Simulation summary

compound	method	crystallographic density D_x [g/cc]	total density of states (TDOS) at E_F [per eV per atom]	experimental value
epsilon carbide (Fe3C)	OFR2	7.53	0.62	Fe3C (cementite, Pnma): density = 7.694 g/cm³